| Crystal | Space group | System | Functional | ⟨v_F⟩ [×10⁵ m/s] |
|---|---|---|---|---|
| GeNiY | Pnma | r2SCAN-relaxed structure, b < a < c | PBEsol | 3.91 |